Formula  Space group  Method  Lowest Γ-point phonon frequency excluding acoustic modes (imaginary reported as negative) [cm^-1]
delafossite silver indium oxide  #166  DFT (LDA)  81.60
RbAgC2N2  #166  PET-MAD-S 1.6 (machine-learned potential)  39.92